DFT results

Ir_6 cluster on 1L-MoS2, lowest form found, unreacted with the surface; HSE06+D3(BJ)//r2SCAN+rVV10 (remark: the same calculation in r2SCAN+rVV10 missed its lab check; rests on an intact structure that is metastable against reacting with the surface; the program warned about an electronic state); energy to split into adsorbed clusters of 4 and 2 atoms 2.21 eV
a 6-atom Mo cluster on bare Si0.5Ge0.5(100), with buckled dimers (p(2×2)), lowest form found, unreacted with the surface; r2SCAN+rVV10 (remark: this method missed its lab check; may include a change of the surface itself; an atom lies within the surface; a much lower form may have been missed; a larger cell may hold a lower, longer shape; rests on an intact structure that is metastable against reacting with the surface); energy to split into adsorbed clusters of 4 and 2 atoms 0.56 eV
a 6-atom Rh cluster on monolayer MoSe2, lowest form found, unreacted with the surface; HSE06+D3(BJ)//r2SCAN+rVV10 (remark: the same calculation in r2SCAN+rVV10 missed its lab check; rests on an intact structure that is metastable against reacting with the surface); energy to split into adsorbed clusters of 4 and 2 atoms 1.68 eV